Computed values

When C12H10Cl2HgN2O4 in P-1 (-4.5% biaxial strain in the (001) plane) is calculated with rVV10, the electron effective mass is 3.80 m₀.
We ran PET-MAD-S 1.6 (machine-learned potential) on Ba2TlSbO6 in No. 225 and found that its atomic volume is 15.0 Å^3/atom.
We ran r²SCAN on Ti3MoIr4 in No. 166 and found that its calculated VBM–CBM gap is 0.00 eV.
When C4H11NO2S in No. 31 is calculated with HSE06+D3, the electron effective mass is 1.02 m₀.
We ran SevenNet-0 (machine-learned potential) on CsUAuTe3 in No. 63 (+2.4% biaxial strain in the (010) plane) and found that its atomic volume is 38.6 Å^3/atom.
We ran DFT-LDA on TaW2S4Se2 in No. 8 (remark: doubtful: it includes the strain energy of another functional's geometry) and found that its formation energy is -0.97 eV atom⁻¹.
When Pb3STe2 in No. 156 is calculated with HSE12, the calculated VBM–CBM gap is 1.30 eV.
We ran optB88-vdW on ordered AlP0.2Sb0.8 in No. 82 (remark: doubtful) and found that its electron effective mass is 0.35 m₀.
When AuSbS2 in No. 62 is calculated with HSE06+D3, the density is 6.913 g/cc, the average distance from each atom to its closest neighbor is 2.421 angstrom, the lattice parameter along the a axis is 6.319 angstrom, the b is 3.815 angstrom, the lattice parameter c is 15.26 angstrom and the ⟨d⟩ from the Au site to its 4 NNs is 2.517 angstrom.
When chlorogermane in No. 36 is calculated with r2SCAN+D3(BJ) (remark: doubtful), the directional harmonic mean hole mass ⟨1/mh*⟩⁻¹ is 1.427 m₀.
When TiTaCo6 in No. 225 is calculated with HSE, the electronic DOS in a window of about ±0.2 eV centered on the Fermi energy is 0.210 states/eV per atom.
We ran r²SCAN on Pt2AuCu2Pd3 in No. 12 (+2.4% uniaxial strain along [010]) and found that its longest Pd bond length in the first coordination shell is 2.770 angstrom and its average lateral strain is -0.905 %.
When C14H9I in No. 62 (at 3 GPa) is calculated with vdW-DF2 (remark: doubtful), the directional harmonic mean hole mass ⟨1/mh*⟩⁻¹ is 1.873 m₀.
We ran MS-PBEl on LaInGeN2O2 in P3m1 and found that its calculated minimum direct energy gap is 1.359 eV.
When ZrMoN2 in No. 123 is calculated with optB88-vdW, the atomic volume is 11.3 Å^3/atom.
When TaNb6 in No. 139 (+2.4% biaxial strain in the (001) plane) is calculated with r²SCAN, the electronic DOS in a window of about ±0.2 eV centered on the Fermi energy is 1.494 states/eV per atom and the direction-averaged in-plane stress σip (positive for tension) is 4.548 GPa.